Calculated properties

[HSE06] sinoite (N2OSi2), point defect Co_Si: d_min(Co–O), q = -2 = 1.86 Å, Δr(Co) from the lattice site, q = -2 = 0.13 Å